First-principles data

monoclinic PtRuO4 (P2_1/c) / r²SCAN / magnetization M 0.00 Bohr magnetons per atom
tetragonal UPdGa5 (P4/mmm) / r²SCAN / magnetization M 0.00 Bohr magnetons per atom
Ac2ZnRhO6 (P21/c) / r²SCAN / magnetization M 0.00 Bohr magnetons per atom
Ce2Co15Al2 (R-3m) / r²SCAN / magnetization M 1.14 Bohr magnetons per atom
rhombohedral Zr2Mo3Co (R-3m) / r²SCAN / magnetization M 0.00 Bohr magnetons per atom
monoclinic Li2CuPdO4 (P2/m) / r²SCAN / magnetization M 0.00 Bohr magnetons per atom
monoclinic AgCu2PdF8 (C2/m) / r²SCAN / magnetization M 0.08 Bohr magnetons per atom
tetragonal ScZrIn2 (P4/mmm) / r²SCAN / magnetization M 0.14 Bohr magnetons per atom
Co3Ir (Imm2) / r²SCAN / magnetization M 1.50 Bohr magnetons per atom
triclinic RbLi2OsCl8 (P-1) / r²SCAN+rVV10 / magnetization M 0.00 Bohr magnetons per atom
hexagonal Y6PdTe2 (P-62m) / r²SCAN+rVV10 / magnetization M 0.09 Bohr magnetons per atom
tetragonal Ni12In3Sb (P4/mmm) / r²SCAN / magnetization M 0.00 Bohr magnetons per atom
triclinic ZnCr2VO6 (P1) / r²SCAN+U / magnetization M 0.70 Bohr magnetons per atom
monoclinic AcCrAsO6 (C2) / r²SCAN+U / magnetization M 0.00 Bohr magnetons per atom
ZrFeAl (Imma) / r²SCAN / magnetization M 0.47 Bohr magnetons per atom
rhombohedral Ba3UVS6 (R-3c) / r²SCAN+rVV10 / magnetization M 0.00 Bohr magnetons per atom